Formula  Symmetry  System  Theory  Remark  Result
Sn4PtSe10  P-3m1, #164  -  N12-SX  -  calculated widest gap in the density of states around EF 0.562 eV; calculated electronic gap between occupied and empty levels 0.562 eV
ScIn3S6  P21/m  (010) surface, 3.8 Å film  vdW-DF2  -  calculated Eg 1.49 eV
Ni3Ge  I4/mmm  (100) surface, 9.0 Å film  r2SCAN  -  surface energy 2.03 J m⁻²
Ti2Ni  Fd-3m, #227  palladium on the nickel site, 1 in 8  r²SCAN+rVV10  -  ΔE_sub -0.25 eV
Nb4Ir5Zn  P4/mmm, #123  (110) face, 8.1 Å film  PBEsol  -  surface energy 2.89 J m⁻²
LaZn2GaGe  Imm2, #44  -  WC  -  density of electronic states g(E) within roughly 0.2 eV on either side of the Fermi level 0.289 states/eV per atom
PbSn2S3  P-3m1, #164  (11-20) face, 8.2 Å film  PBEsol  -  conduction band minimum below the vacuum level 3.61 eV
Cs2AgVS4  Fddd, #70  tungsten on the vanadium site, 1 in 4  DSH  doubtful  calculated widest gap in the density of states around EF 2.546 eV